Calculated properties

1. SnSe2 (No. 166): r²SCAN+D3(BJ) bulk modulus 31 GPa
2. Na2NiCuAs2 (P-6m2): MACE-MPA-0 (machine-learned potential) bulk modulus 44 GPa
3. TaWC2 (Imm2): GGA-PBEsol bulk modulus 355 GPa
4. NbSnO4 (No. 65): PET-OMat-S (machine-learned potential) bulk modulus 171 GPa
5. HfTa2TiO8 (No. 10): MACE-MPA-0 (machine-learned potential) bulk modulus 198 GPa
6. Cs2CeBr6 (P-3m1), on the lattice of Cs2CeCl6: r²SCAN bulk modulus 30 GPa
7. NbWSe4 (Pm): GFN1-xTB (tight binding) bulk modulus 63 GPa
8. CoAu3Sn4 (No. 164): r²SCAN bulk modulus 100 GPa